{"formula": "C7H5BF2O3", "sg": "P21/c", "xc": "r2SCAN+rVV10", "V_zz(B) [×10²¹ V/m²]": 2.96, "electric field gradient asymmetry η at the boron nucleus": 0.15, "magnitude of e²qQ/h at the B site [MHz]": 2.90, "highest ν_NQR(B) [MHz]": 1.46}